| Compound | Space group | Case | Method | Remark | Surface energy [J/m²] |
|---|---|---|---|---|---|
| VAl6Lu17O36 (001) surface | P1 | - | r2SCAN | may be polar | 1.6 |
| zinc-blende AlAs | F-43m | (110) surface | r²SCAN+rVV10 | - | 1.0 |
| Mn3TeO6 (manganese orthotellurate) | R-3 | (01-12) facet | r²SCAN+U | - | 1.0 |
| ThPdSi | P63mc | (11-24) surface | r2SCAN | - | 1.4 |
| Zn15MgGe16As8P24 (1-10) surface | P1 | - | r2SCAN | - | 0.9 |
| TaReSi | P-62m | (11-20) surface | r²SCAN+rVV10 | - | 2.7 |
| Al2Mn3B2 (151) surface | Cmmm | - | r2SCAN | - | 2.1 |
| Ti8C3N4 (001) surface | C2/m | - | r2SCAN | - | 1.8 |
| ZnSr2Ge2O7 melilite (101) surface | - | - | r2SCAN | - | 0.9 |
| Nb3N (021) surface | Pnma | - | r2SCAN | - | 2.7 |
| Zn5Pd5Y2 (112) surface | Pmmm | - | r2SCAN | - | 1.4 |
| Al2PdOs (110) surface | P4/mmm | - | r2SCAN | - | 2.1 |
| Sc5O7 (001) surface | C2/m | - | r²SCAN+rVV10 | - | 1.4 |
| MnNi7O16 (0001) surface | P-3m1 | - | r²SCAN+U+rVV10 | - | 0.2 |
| CaMgFe2Ti2P6O24 (11-26) surface | R3 | - | r²SCAN+U | perhaps lowered by a distortion | 0.8 |
| AlMoHf (013) surface | Imma | - | r2SCAN | - | 2.3 |
| VMg5O6 (131) surface | C2/m | - | r²SCAN+U | - | 1.1 |
| Cd2Ni6CN (112) surface | P4/mmm | nonmagnetic calculation | r2SCAN | - | 1.8 |
| LiSnTe2 | R-3m | (0001) surface | r2SCAN | - | 0.3 |
| Rh2MgGe (221) surface | Fm-3m | - | r2SCAN | - | 1.5 |
| SnMgBi2O6 (2-1-13) surface | R3 | - | r2SCAN | - | 0.9 |
| Co3Ge5Si | C2/m | (021) surface | r2SCAN | - | 1.1 |
| MnPt | P4/mmm | (102) surface | r2SCAN | - | 2.1 |
| Ni8GeSi7 | P-1 | (10-1) surface, no spin | r2SCAN | - | 1.8 |